First-principles data

## BaSn(100) (space group Cmcm, orthorhombic), 10.7 Å thick film
PBE results
density of states within about 0.2 eV of the Fermi level: 0.960 states/eV per atom

## Y3ScAl2N6 (space group C2, monoclinic)
PBE results
density: 5.044 g/cm³
mean distance to the nearest neighbour: 2.172 Å
lattice constant a: 5.747 Å
lattice constant b: 9.661 Å
lattice constant c: 5.736 Å
β of the conventional cell: 111.6 °

## Co3Au(111) (space group Pm-3m, cubic), 6.3 Å thick film
PBEsol results
surface energy: 1.83 J/m²

## HfZr2CrN4 (space group R3m, rhombohedral), substitutional Ni on the Cr site, 1/4 substitution
PBE results
lattice constant a: 3.208 Å
lattice constant c: 30.48 Å
mean distance from the doped site to its 6 nearest neighbours: 2.307 Å
change in volume per atom: 1.439 %

## MgCu2-type ScAl2, neutral Al vacancy, Sc-rich environment, 24 atoms per supercell
PBEsol results
formation energy: 1.23 eV

## cubic double perovskite Ba2CaMoO6
TASK results
remark: doubtful
mean electron effective mass: 1.03 electron masses

## InAl2Sb3 (space group I-4m2, tetragonal), neutral H at an interstitial site, 30-atom cell, chemical potentials of the pure elements
r2SCAN results
formation energy: 1.55 eV

## MgCd2Zn3O6(10-10) (space group P31m, trigonal), 5.1 Å thick film
MACE-MPA-0 (machine-learned potential) results
surface energy: 0.78 J/m²

## MnP-type PdSi(100), 11.2 Å thick film
PBEsol results
work function: 4.92 eV

## α-LiGaO2 (space group R-3m, rhombohedral), substitutional N on the O site, 1/14 substitution
r2SCAN results
substitution energy: 5.29 eV

## AuSbS2 (space group P4mm, tetragonal), isolated sheet, 3-layer-thick film
RPBE+D3 results
remark: doubtful
work function: 4.90 eV

## ordered Zr0.5Ti0.5Si2 (space group P2_1/m, monoclinic)
r2SCAN+rVV10 results
remark: doubtful: it includes the strain energy of another functional's geometry
formation energy: -0.61 eV per atom

## C15 HfZn2 (space group Fd-3m), neutral H interstitial, 24-atom cell, Zn-rich
PET-OMAD-S (machine-learned potential) results
formation energy: -0.21 eV

## PtNiAl4 (space group I422, tetragonal)
revPBE+SOC results
density of states within about 0.4 eV of the Fermi level: 0.406 states/eV per atom

## ordered PbSi1.5Ge2.5 (space group Imm2, orthorhombic)
r2SCAN results
volume: 24.8 Å³ per atom

## rock-salt ZrN (space group Fm-3m), O substituting for N, 1 in 16
PBE results
density of states within about 0.4 eV of the Fermi level: 0.309 states/eV per atom

## ScZnGaO4 (space group R3m)
PBEsol results
lattice constant a: 3.285 Å
lattice constant c: 26.12 Å
density: 4.980 g/cm³
mean distance to the nearest neighbour: 1.991 Å
mean distance from Ga to its 6 nearest neighbours: 2.109 Å

## Sn, (001) film, about 9 Å thick, with Bi for the outermost Sn
PBEsol results
remark: doubtful
work function: 3.84 eV

## epsilon-Ag3Sn (space group Pmmn), (100) surface, 7.3 Å film
SevenNet-l3i5 (machine-learned potential) results
surface energy: 0.52 J/m²

## BiSbS3 (space group Cm, monoclinic), isolated sheet, 1-layer
vdW-DF-cx results
remark: doubtful
electron affinity: 4.96 eV

## VPdNi(110) (space group Imm2, orthorhombic), 6.5 Å thick film
PBEsol results
density of states within about 0.2 eV of the Fermi level: 1.009 states/eV per atom

## Ga2SiO5 (space group Pnma), neutral Si interstitial, 32-atom cell
PBE results
largest shift of a host atom: 0.905 Å

## Ti3Mo4 (space group C2/m, monoclinic)
PBE results
shortest distance between two atoms: 2.639 Å

## beta-TaNO(001) (space group P2_1/c, monoclinic), 10.3 Å thick film
PBEsol results
ionization potential: 6.98 eV